First-principles data

When a Zn atom (bonded to 4 O; 2.96 Å from the defect) at an O vacancy (charge +2; the missing O was bonded to 1 In, 1 Ga and 1 Zn; nearest metals In at 2.2 Å, Zn at 2.7 Å, Ga at 2.8 Å, Zn at 3.0 Å and Zn at 3.2 Å) in amorphous InGaZnO4 of low density (5.24 g/cm³) is calculated with HSE06 on r2SCAN geometries (remark: such values missed their lab check; a learned potential made the glass), the ⁶⁷Zn C_Q is -18.6 MHz.